| Compound | Symmetry | Case | Functional | Remark | Result |
|---|---|---|---|---|---|
| Pd6CoAl2 | Fmmm | -2% biaxial strain in the (001) plane | DFT (r2SCAN) | doubtful: the cells may be in different spin or electronic states, so their differences needn't come from the stated change | near-Fermi-level density of states (DOS, window half-width ≈ 0.2 eV) 0.679 states/eV per atom; spin polarisation in the vicinity of the Fermi level -57.13 %; highest spin magnetic moment among all atomic sites 2.088 Bohr magnetons |
| tetragonal Ta4AlSn | I422 | - | r2SCAN+SOC | - | near-Fermi-level density of states (DOS, window half-width ≈ 0.2 eV) 0.635 states/eV per atom |
| W2B | I4/mcm | - | DFT (r2SCAN) | - | near-Fermi-level density of states (DOS, window half-width ≈ 0.2 eV) 0.535 states/eV per atom |
| orthorhombic Ge2C3 | Imm2 | keeping the Si2C3 lattice | r2SCAN+rVV10 | - | near-Fermi-level density of states (DOS, window half-width ≈ 0.2 eV) 0.161 states/eV per atom |
| Pb2ZnSe2Te | I-4m2 | on the lattice of Cd2ZnSe2Te | DFT (PBEsol) | - | near-Fermi-level density of states (DOS, window half-width ≈ 0.2 eV) 0.177 states/eV per atom |
| ScPt3Ge | P4mm | - | DFT (PBEsol) | - | near-Fermi-level density of states (DOS, window half-width ≈ 0.2 eV) 0.366 states/eV per atom; G_Hill 47.93 GPa; Hill Young's modulus EH 129.4 GPa; elastic constant C11 213.3 GPa; elastic constant C12 122.3 GPa; elastic constant C13 97.28 GPa |
| Y4PdCu2Zn | R-3m | - | r2SCAN+rVV10 | - | near-Fermi-level density of states (DOS, window half-width ≈ 0.2 eV) 0.548 states/eV per atom |
| Cu2Te3 | R-3m | - | r2SCAN+D3(BJ) | - | near-Fermi-level density of states (DOS, window half-width ≈ 0.2 eV) 0.553 states/eV per atom |